{"compound": "NbVMo4", "space_group": "P21/m", "system": "-1.2% (001) biaxial strain", "method": "DFT-HSE06", "calculated electronic band gap [eV]": 0.0}
{"compound": "Ir2Co3Rh", "space_group": "Pmm2", "method": "MS1", "calculated electronic band gap [eV]": 0.0}
{"compound": "Ba2LuWO6", "space_group": "P4/mmm", "system": "+2% uniaxial strain along [100], other dimensions held", "method": "MVS", "calculated electronic band gap [eV]": 0.0}
{"compound": "K3TeO4F", "space_group": "P-43m", "method": "TASK", "calculated electronic band gap [eV]": 4.8}